ordered PtS₁.₄Se₀.₆ in P3m1 was studied in rev-vdW-DF2, where its length of lattice vector a equals 3.638 Å, its lattice constant c equals 24.80 Å, its density equals 8.397 g/cm^3, its mean nearest-neighbour distance equals 2.442 Å, its shortest S–X distance (X in the first shell) equals 2.416 Å and its longest S–neighbour distance in the first coordination sphere equals 2.426 Å.
Within PBE, thallium vanadium tin fluoride (Tl₄VSnF₁₂) in P-3m1 (remark: doubtful) is found to have a density of electronic states g(E) within roughly 0.4 eV on either side of the Fermi level of 0.211 states/eV per atom and a spin polarization near the Fermi level of 99.99 %.
GeSi₂ in Imma was studied in GFN1-xTB (tight binding), where its effective mass of electrons equals 0.38 m_e.
In3B5C in Amm2 was studied in SevenNet-0 (machine-learned potential) (remark: doubtful: it relaxed to a cell whose proportions differ from the given one's by over 8%; without LO-TO splitting), where its highest optical phonon frequency at Γ equals 1038 cm-1.
Within PBEsol, ordered Hg₀.₅Zn₀.₅S in P3m1 (uniaxial strain ∥ [11-20]: +1.5%) is found to have an average transverse strain of -0.496 %.
Within PBE, tetragonal PbTiO₃ in P4mm (uniaxial strain ∥ [001]: -2.25%, transverse dimensions constant) is found to have a computed smallest direct gap of 2.905 eV.
Within PBE, ordered Sn₀.₅Ge₀.₅O₂ in Pmn2₁ ((010)-plane biaxial strain: +2%) is found to have an effective mass of electrons of 0.16 m_e.
Ti in Fm-3m was studied in spline MEAM (force field), where its energy relative to the body-centred cubic (bcc) structure equals -72.40 meV per atom.